Calculated properties

Q: What does r2SCAN give for ZrZn5 (Cmmm)?
A: The colour CIELAB (L*) is 76, the colour CIELAB (a*) is 3, the colour CIELAB (b*) is 1 and the colour CIELAB (C*) is 3.